Calculated properties

| Crystal | Symmetry | Case | Theory | Remark | Result |
|---|---|---|---|---|---|
| 2H-WS2 | P63/mmc | Ca on W's site | r2SCAN+rVV10 with HSE06 band edges | - | (1-/0) acceptor level above the valence band 0.27 eV; (1-/0) acceptor level below the conduction band 1.31 eV; (2-/1-) double acceptor level above the valence band 0.83 eV; (2-/1-) double acceptor level below the conduction band 0.75 eV |
| LiNbO3-type LiTaO3 | - | S at the O position (SO) | G0W0 from r2SCAN + r2SCAN relaxation energies | the host's gap is unsure; not converged with the cell's size; not checked against measurements | (2+/4+) transition level above the valence band 2.33 eV; (0/2+) transition level above the valence band 2.77 eV |